{"compound": "amorphous oxide with a metal composition of In:Ga:Zn = 1:1:4", "system": "O atom (bonded to 4 Zn; to 3 Zn without the defect; 3.60 Å from the defect) at an O vacancy holding two H (charge 0; as two H on metals; the missing O was bonded to 4 Zn; nearest metals Zn at 1.9 Å, Zn at 2.0 Å, Zn at 2.1 Å, Zn at 2.1 Å and Zn at 3.7 Å)", "method": "DFT (r2SCAN)", "remark": "such values missed their lab check; a learned potential made the glass; includes a lasting rearrangement of the glass; the sign means little, as η is near 1", "quadrupole coupling C_Q of ¹⁷O [MHz]": 1.74, "field-gradient asymmetry η": 0.97}
{"compound": "amorphous InGaZnO₄ quenched at 270 K/ps", "system": "O atom (bonded to 2 In and 2 Zn; 3.78 Å from the defect) at an O vacancy (charge 0; the missing O was bonded to 1 In, 1 Ga and 2 Zn; nearest metals Ga at 1.5 Å, In at 1.9 Å, Zn at 2.2 Å, Zn at 2.5 Å and In at 3.5 Å)", "method": "HSE06 on r²SCAN geometries", "remark": "such values missed their lab check; a learned potential made the glass", "quadrupole coupling C_Q of ¹⁷O [MHz]": 3.37}
{"compound": "amorphous oxide with a metal composition of In:Ga:Zn = 2:2:1", "system": "O atom (bonded to 2 In and 2 Zn; 3.15 Å from the defect) at interstitial H (charge -1; as a hydroxyl; nearest metals Zn at 2.5 Å, In at 2.6 Å, In at 2.6 Å, Zn at 2.9 Å and Ga at 3.0 Å)", "method": "DFT (r2SCAN)", "remark": "such values missed their lab check; a learned potential made the glass; metals trap two of the electrons, and in HSE06 such forms are almost never as stable as charge +1; includes a lasting rearrangement of the glass", "quadrupole coupling C_Q of ¹⁷O [MHz]": 3.09, "field-gradient asymmetry η": 0.27}
{"compound": "amorphous oxide with a metal composition of In:Ga:Zn = 10:1:1", "system": "O atom (bonded to 2 In and 1 Zn; 2.99 Å from the defect) at interstitial H (charge -1; as H on metal; nearest metals In at 1.8 Å, In at 1.9 Å, Ga at 3.1 Å, Ga at 3.3 Å and In at 3.3 Å)", "method": "HSE06 on r²SCAN geometries", "remark": "such values missed their lab check; a learned potential made the glass; usually not the lowest form at this charge; includes a lasting rearrangement of the glass", "quadrupole coupling C_Q of ¹⁷O [MHz]": 5.57}
{"compound": "In₂O₃ in the amorphous phase", "system": "O atom (bonded to 4 In; 3.06 Å from the defect) (the lower in coupling of 2 such) at an O vacancy holding two H (charge 0; as two H on metals; the missing O was bonded to 4 In; nearest metals In at 2.1 Å, In at 2.4 Å, In at 2.7 Å, In at 2.8 Å and In at 3.5 Å)", "method": "HSE06 on r²SCAN geometries", "remark": "such values missed their lab check; a learned potential made the glass; includes a lasting rearrangement of the glass; the sign means little, as η is near 1", "quadrupole coupling C_Q of ¹⁷O [MHz]": 1.53}
{"compound": "amorphous oxide with a metal composition of In:Ga:Zn = 1:4:1", "system": "O atom (bonded to 2 In, 1 Ga and 1 Zn at 1.87 to 2.31 Å), non-defective cell, melt-quench realization 2", "method": "DFT (r2SCAN)", "remark": "such values missed their lab check; a learned potential made the glass; the sign means little, as η is near 1", "quadrupole coupling C_Q of ¹⁷O [MHz]": -2.33, "field-gradient asymmetry η": 0.98}
{"compound": "a-InGaO (In:Ga = 1:1)", "system": "O atom (of a hydroxyl; neighbours Ga at 1.87 Å (which has 4 O), Ga at 2.22 Å (4 O), In at 2.36 Å (6 O); H at 0.987 Å; 0.99 Å from the defect) at interstitial H (charge -1; as a hydroxyl; nearest metals Ga at 2.4 Å, Ga at 2.5 Å, In at 2.7 Å, In at 2.7 Å and Ga at 2.7 Å)", "method": "LAK on r²SCAN geometries", "remark": "such values missed their lab check; a learned potential made the glass; metals trap two of the electrons, and in HSE06 such forms are almost never as stable as charge +1; includes a lasting rearrangement of the glass", "quadrupole coupling C_Q of ¹⁷O [MHz]": -5.23, "field-gradient asymmetry η": 0.31}
{"compound": "amorphous oxide with a metal composition of In:Ga:Zn = 1:1:2", "system": "O atom (bonded to 1 In and 3 Zn; 2.99 Å from the defect) at interstitial H (charge +1; as a hydroxyl; nearest metals Zn at 2.2 Å, Zn at 2.4 Å, Zn at 2.5 Å, Ga at 2.5 Å and In at 2.7 Å)", "method": "DFT (r2SCAN)", "remark": "such values missed their lab check; a learned potential made the glass; the sign means little, as η is near 1", "quadrupole coupling C_Q of ¹⁷O [MHz]": -1.76, "field-gradient asymmetry η": 0.93}
{"compound": "a-InZnO (In:Zn = 1:3)", "system": "O atom (neighbours Zn at 1.94 Å (which has 4 O), In at 2.03 Å (5 O), Zn at 2.06 Å (4 O), Zn at 2.09 Å (6 O); 2.53 Å from the defect) at interstitial H (charge -1; as H on metal; nearest metals Zn at 1.7 Å, Zn at 1.7 Å, Zn at 2.9 Å, In at 2.9 Å and Zn at 3.1 Å)", "method": "HSE06 on r²SCAN geometries", "remark": "such values missed their lab check; a learned potential made the glass; usually not the lowest form at this charge", "quadrupole coupling C_Q of ¹⁷O [MHz]": -3.24, "field-gradient asymmetry η": 0.77}
{"compound": "amorphous In-Ga-Zn oxide (In:Ga:Zn = 5:1:3)", "system": "O atom (neighbours Ga at 1.83 Å (which has 4 O), Zn at 1.96 Å (4 O), Zn at 2.05 Å (4 O), In at 2.48 Å (6 O); 2.5 Å from the defect) at interstitial H (charge -1; as H on metal; nearest metals In at 1.8 Å, Zn at 1.9 Å, In at 2.3 Å, Ga at 2.5 Å and Zn at 3.4 Å)", "method": "DFT (r2SCAN)", "remark": "such values missed their lab check; a learned potential made the glass; usually not the lowest form at this charge", "quadrupole coupling C_Q of ¹⁷O [MHz]": 3.06, "field-gradient asymmetry η": 0.29}
{"compound": "Ga₂O₃ in the amorphous phase", "system": "O atom (bonded to 3 Ga at 1.89 to 1.93 Å), non-defective cell, melt-quench realization 3", "method": "LAK on r²SCAN geometries", "remark": "such values missed their lab check; a learned potential made the glass", "quadrupole coupling C_Q of ¹⁷O [MHz]": 5.77}
{"compound": "amorphous oxide with a metal composition of In:Ga:Zn = 1:2:1", "system": "O atom (bonded to 3 In and 1 Ga; 2.60 Å from the defect) at an O vacancy holding two H (charge 0; as two H on metals; the missing O was bonded to 3 In; nearest metals In at 2.1 Å, In at 2.1 Å, In at 2.1 Å, Ga at 3.2 Å and Zn at 3.7 Å)", "method": "DFT (r2SCAN)", "remark": "such values missed their lab check; a learned potential made the glass", "quadrupole coupling C_Q of ¹⁷O [MHz]": -2.34, "field-gradient asymmetry η": 0.64}
{"compound": "amorphous oxide with a metal composition of In:Ga:Zn = 5:1:6", "system": "O atom (bonded to 2 In and 2 Zn; 3.78 Å from the defect) at an O vacancy (charge 0; the missing O was bonded to 1 In and 3 Zn; nearest metals In at 1.5 Å, Zn at 1.5 Å, Zn at 2.4 Å, Zn at 2.9 Å and In at 3.5 Å)", "method": "HSE06 on r²SCAN geometries", "remark": "such values missed their lab check; a learned potential made the glass; it may ionize in a larger cell", "quadrupole coupling C_Q of ¹⁷O [MHz]": -3.80}
{"compound": "amorphous oxide with a metal composition of In:Ga:Zn = 1:3:6", "system": "O atom (bonded to 1 In and 3 Zn; 3.52 Å from the defect) at interstitial H (charge +1; as a hydroxyl; nearest metals Ga at 2.4 Å, Zn at 2.4 Å, Ga at 2.6 Å, In at 2.9 Å and Ga at 3.1 Å)", "method": "LAK on r²SCAN geometries", "remark": "such values missed their lab check; a learned potential made the glass", "quadrupole coupling C_Q of ¹⁷O [MHz]": 1.46}
{"compound": "amorphous oxide with a metal composition of In:Ga:Zn = 4:1:1", "system": "O atom (bonded to 2 In and 1 Ga; 3.87 Å from the defect) at interstitial H (charge -1; as a hydroxyl; nearest metals In at 2.3 Å, Zn at 2.4 Å, In at 2.5 Å, Zn at 2.5 Å and In at 2.7 Å)", "method": "LAK on r²SCAN geometries", "remark": "such values missed their lab check; a learned potential made the glass; it may ionize in a larger cell; metals trap two of the electrons, and in HSE06 such forms are almost never as stable as charge +1", "quadrupole coupling C_Q of ¹⁷O [MHz]": 5.72}
{"compound": "amorphous oxide with a metal composition of In:Ga:Zn = 2:1:1", "system": "O atom (bonded to 1 In, 1 Ga and 1 Zn at 1.85 to 2.19 Å), non-defective cell, melt-quench realization 3", "method": "LAK on r²SCAN geometries", "remark": "such values missed their lab check; a learned potential made the glass", "quadrupole coupling C_Q of ¹⁷O [MHz]": 3.22}
{"compound": "amorphous oxide with a metal composition of In:Ga:Zn = 2:1:2", "system": "O atom (bonded to 1 In, 2 Ga and 1 Zn at 1.89 to 2.48 Å), non-defective cell, melt-quench realization 4", "method": "LAK on r²SCAN geometries", "remark": "such values missed their lab check; a learned potential made the glass; the sign means little, as η is near 1", "quadrupole coupling C_Q of ¹⁷O [MHz]": -1.52}
{"compound": "amorphous oxide with a metal composition of In:Ga:Zn = 3:1:2", "system": "O atom (bonded to 3 In and 1 Zn at 2.07 to 2.31 Å), non-defective cell, melt-quench realization 2", "method": "HSE06 on r²SCAN geometries", "remark": "such values missed their lab check; a learned potential made the glass; the sign means little, as η is near 1", "quadrupole coupling C_Q of ¹⁷O [MHz]": -2.62}
{"compound": "amorphous In-Zn oxide (In:Zn = 1:5)", "system": "O atom (bonded to 1 In and 3 Zn; 3.11 Å from the defect) at an O vacancy holding one H (charge +1; as H on metal; the missing O was bonded to 1 In and 3 Zn; nearest metals Zn at 1.9 Å, Zn at 2.0 Å, In at 2.4 Å, Zn at 2.8 Å and Zn at 3.1 Å)", "method": "LAK on r²SCAN geometries", "remark": "such values missed their lab check; a learned potential made the glass; the sign means little, as η is near 1", "quadrupole coupling C_Q of ¹⁷O [MHz]": -3.53}
{"compound": "a-GaZnO (Ga:Zn = 2:1)", "system": "O atom (bonded to 2 Ga and 1 Zn; 3.22 Å from the defect) at an O vacancy holding two H (charge +2; as one H on metal and a hydroxyl; the missing O was bonded to 3 Ga; nearest metals Ga at 1.6 Å, Ga at 2.0 Å, Ga at 2.3 Å, Zn at 3.1 Å and Ga at 3.2 Å)", "method": "LAK on r²SCAN geometries", "remark": "such values missed their lab check; a learned potential made the glass", "quadrupole coupling C_Q of ¹⁷O [MHz]": 5.12}
{"compound": "a-InGaO (In:Ga = 2:1)", "system": "O atom (bonded to 3 In and 1 Ga; 3.55 Å from the defect) at interstitial H (charge +1; as a hydroxyl; nearest metals Ga at 2.4 Å, In at 2.7 Å, Ga at 2.8 Å, Ga at 3.0 Å and In at 3.2 Å)", "method": "DFT (r2SCAN)", "remark": "such values missed their lab check; a learned potential made the glass", "quadrupole coupling C_Q of ¹⁷O [MHz]": -3.28, "field-gradient asymmetry η": 0.56}
{"compound": "a-InGaO (In:Ga = 3:1)", "system": "O atom (bonded to 2 In and 1 Ga; 2.73 Å from the defect) at an O vacancy holding one H (charge -1; as H on metal; the missing O was bonded to 2 In and 2 Ga; nearest metals Ga at 2.0 Å, In at 2.2 Å, In at 2.4 Å, Ga at 2.5 Å and Ga at 3.3 Å)", "method": "HSE06 on r²SCAN geometries", "remark": "such values missed their lab check; a learned potential made the glass; it may ionize in a larger cell; metals trap two of the electrons, and in HSE06 such forms are almost never as stable as charge +1; includes a lasting rearrangement of the glass", "quadrupole coupling C_Q of ¹⁷O [MHz]": 5.06}
{"compound": "a-GaZnO (Ga:Zn = 1:2)", "system": "O atom (bonded to 1 Ga and 3 Zn; 3.70 Å from the defect) at interstitial H (charge -1; as H on metal; nearest metals Zn at 1.6 Å, Zn at 1.8 Å, Ga at 2.8 Å, Ga at 2.9 Å and Ga at 3.1 Å)", "method": "DFT (r2SCAN)", "remark": "such values missed their lab check; a learned potential made the glass; usually not the lowest form at this charge", "quadrupole coupling C_Q of ¹⁷O [MHz]": -3.87, "field-gradient asymmetry η": 0.67}